Simulation summary

[r²SCAN] Ru₂ZnSi [Cmcm]: volume = 13 Å³ per atom
[r2SCAN+U] CsCeBr₄ [Cmcm]: volume = 45 Å³ per atom